Simulation summary

Sc2O2Te (P2_1/m) by r2SCAN meta-GGA -> energy above the convex hull of competing phases -9 meV per atom
Co3Mn10N13 (C2/m) by r2SCAN meta-GGA -> energy above the convex hull of competing phases 50 meV per atom, E_coh per atom 4.58 eV atom⁻¹, DOS at E_F 0.28 per eV per atom